Computed values

With PBEsol+D3(BJ), we obtain for AlIn2BN4 (space group I-4, tetragonal) (ε = +2% along [110], all other strain components zero) a strain energy of 4.823 meV atom⁻¹ and a uniaxial stress (tension positive) of 6.775 GPa. Calculations on GaYCO (space group R-3m, rhombohedral) with MACE-MPA-0 (machine-learned potential) yield an average volume per atom of 14 Å³ per atom. Calculations on Zn4LaMg2 (space group I4/mmm, tetragonal) with vdW-DF3-opt2 yield an E_form of -0.3 eV/atom. With PBEsol+SOC, we obtain for SnCo2Mn (space group Fm-3m, cubic) (under +3.38% shear between [110] and [001]) a density of states within about 0.2 eV of the Fermi energy of 0.334 states/eV per atom, a highest spin moment of any atom of 3.164 μ_B and a magnitude of the largest atomic orbital magnetic moment of 0.034 μ_B. When unstrained SnCo2Mn (L2_1, Fm-3m) is measured, the ordered moment is 3.6 μB (for Mn).